triclinic PbAs2I8 in P-1, no. 2
functional: r2SCAN+rVV10
volume: 39.9 Å3/atom

BiCdO2Br in P21/m
functional: r2SCAN+rVV10 shifted to the HSE06 gap
refractive index at 589 nm in a direction 27° from the a axis: 2.20
refractive index along the b axis at 589 nm: 2.23
n (λ = 589 nm, E at 16° to c): 2.29

rhombohedral Y3Ag3TiSe8 in R-3m, no. 166
functional: r2SCAN+rVV10
basal-plane hole effective mass: 0.63 mₑ
c-axis hole mass m_h,c: 0.48 mₑ

tetragonal Zr5Cr in P4/mmm, no. 123
functional: r²SCAN
formation energy per atom: 0.10 eV per atom

TiTaZn in Cmme
functional: r²SCAN
volume: 16.5 Å3/atom

orthorhombic La2RhS in Cmcm, no. 63
functional: r2SCAN+rVV10
average interband contribution to Im(ε) in the 800–2500 nm range: 26

tetragonal BaScIn in P4/nmm, no. 129
functional: r²SCAN
remark: metallic, and in good metals electrons carry most of the heat
ratio of bulk modulus to shear modulus: 1.73
compressional wave velocity: 3.48 km s⁻¹
shear sound velocity: 1.99 km s⁻¹
average elastic wave velocity v_m: 2.21 km s⁻¹
Debye temperature T_D: 201 K
lower limit of lattice thermal conductivity: 0.39 W/(m·K)

triclinic C20H10N4O2 in P-1, no. 2
functional: r2SCAN with spin–orbit coupling
spin splitting of the valence band: 0.00 meV
valence-band spin-splitting coefficient α: 0.00 eV Å
conduction-band spin splitting: 0.00 meV
k-linear conduction-band spin-splitting coefficient: 0.00 eV Å

monoclinic Y6RhSe5 in C2/m, no. 12
functional: r²SCAN
volume: 24.4 Å3/atom

trigonal Cs2NdHoO4 in P-3m1, no. 164
functional: r2SCAN shifted to the HSE06 gap
remark: 4f levels left out
photon energy hν at the 1 per micron onset of direct absorption: 4.38 eV
theoretical excess of the optical onset over the energy gap: 0.19 eV
photon energy hν at the 10 per micron onset of direct absorption: 5.43 eV
direct absorption coefficient at 589 nm: 0.00 per μm
ideal solar cell efficiency for a 0.5 μm thick absorber with direct absorption only: 0.0 %

monoclinic C16H24Cl4CuN2 in C2, no. 5
functional: r2SCAN+rVV10
magnetic moment on the copper atom: 0.57 Bohr magnetons

tetragonal Ca2MgGe2O7 in P-421m, no. 113
functional: r2SCAN shifted to the HSE06 gap
real part of the refractive index at 589 nm with the electric field perpendicular to c: 1.71
refractive index n_c at 589 nm: 1.76

rhombohedral Tl2MgCdBr6 in R-3, no. 148
functional: r2SCAN+rVV10
conduction-band effective mass: 0.51 mₑ

CrPSe2S2 in C2/m
functional: HSE06
theoretical energy gap: 1.95 eV

orthorhombic SrYPd2In4 in Amm2, no. 38
functional: r²SCAN
mean Bader effective charge Q_B of Sr: 1.33 e
mean Bader effective charge Q_B of Y: 1.66 e
mean Bader effective charge Q_B of Pd: -1.17 e
mean Bader effective charge Q_B of In: -0.17 e

trigonal Eu2LuS3 in P-3m1, no. 164
functional: r²SCAN
principal component of the electric field gradient at the europium site: -2.06 ×10²¹ V/m²
europium electric field gradient (EFG) asymmetry parameter: 0.00
unsigned quadrupole coupling constant (QCC) of Eu: 45.0 MHz
highest NQR transition frequency for Eu: 13.5 MHz
principal component of the electric field gradient at the lutetium site: 2.41 ×10²¹ V/m²
lutetium electric field gradient (EFG) asymmetry parameter: 0.00

monoclinic CsV2O5 in P21/c, no. 14
functional: r2SCAN+U
theoretical E_g^dir: 1.92 eV

titanite-type NaTiO(PO4)
functional: r²SCAN
volume: 11.3 Å3/atom

tetragonal VMoPt14 in P4/mmm, no. 123
functional: r²SCAN
total magnetic moment per atom: 0.00 μB per atom

Mn2Pd5Pt2 in P-1
functional: r²SCAN
total magnetic moment per atom: 0.00 μB per atom

Ta2VS6 in Cm
functional: r2SCAN+rVV10
conduction-band effective mass along a: 2.3 mₑ
electron mass parallel to the b-axis: 6.2 mₑ

CsPaN2 in R-3m
functional: r²SCAN
energy offset between the first and second valence bands: 0.08 eV

monoclinic Na2LiBiMg2O6 in C2/m, no. 12
functional: r2SCAN shifted to the HSE06 gap
n(0): 1.85
ε_inf: 3.42
refractive index n (λ = 589 nm): 1.90
long-wavelength birefringence: 0.087
optical birefringence at 589 nm: 0.100
ν_d: 22

monoclinic MnH2I2 in C2/m, no. 12
functional: r2SCAN+U+rVV10
mean Bader basin volume V_Bader of Mn: 13.5 Å3
mean Bader basin volume V_Bader of H: 9.9 Å3
mean Bader basin volume V_Bader of I: 45.2 Å3

rhombohedral GeSbTe3 in R-3, no. 148
functional: r2SCAN+rVV10
single-crystal elastic constant C15: -7.2 GPa

tetragonal ScVRh4Ga2 in P4/mmm, no. 123
functional: r²SCAN
principal component of the electric field gradient at the scandium site: -0.08 ×10²¹ V/m²
scandium electric field gradient (EFG) asymmetry parameter: 0.00
unsigned quadrupole coupling constant (QCC) of Sc: 0.418 MHz
highest NQR transition frequency for Sc: 0.090 MHz
principal component of the electric field gradient at the vanadium site: -6.22 ×10²¹ V/m²
vanadium electric field gradient (EFG) asymmetry parameter: 0.00

monoclinic KCe2Ag3S6 in C2/m, no. 12
functional: r2SCAN+rVV10
distance to the convex hull: 89 meV atom⁻¹
cohesive energy per atom: 4.35 eV per atom
density: 4.95 g/cc

trigonal LiAgPtF6 in P-31c, no. 163
functional: r2SCAN with spin–orbit coupling
spin splitting of the valence band: 0.00 meV
valence-band spin-splitting coefficient α: 0.00 eV Å
conduction-band spin splitting: 0.00 meV
k-linear conduction-band spin-splitting coefficient: 0.00 eV Å

Zr12AgAl3 in P4/mmm
functional: r²SCAN
reflectivity at 450 nm: 55 %
reflectivity at 550 nm: 56 %
reflectivity at 633 nm: 58 %
reflectivity at 650 nm: 59 %

tetragonal Nb2Ru5SnB2 in P4/mbm, no. 127
functional: r²SCAN
Sn 5p orbital occupancy per atom: 2.6
E_F-referenced center of mass of the occupied Sn 5p partial DOS: -4.23 eV
B 2p orbital occupancy per atom: 2.4
E_F-referenced center of mass of the occupied B 2p partial DOS: -4.46 eV

monoclinic AuTeI in P21/c, no. 14
functional: r2SCAN+rVV10
principal component of the electric field gradient at the tellurium site: -34.8 ×10²¹ V/m²
tellurium electric field gradient (EFG) asymmetry parameter: 0.30
principal component of the electric field gradient at the iodine site: 57.7 ×10²¹ V/m²
iodine electric field gradient (EFG) asymmetry parameter: 0.16
unsigned quadrupole coupling constant (QCC) of I: 960 MHz
highest NQR transition frequency for I: 286 MHz

trigonal MgInNpCl6 in P-31c, no. 163
functional: r2SCAN+rVV10
magnetic moment on the neptunium atom: 3.68 Bohr magnetons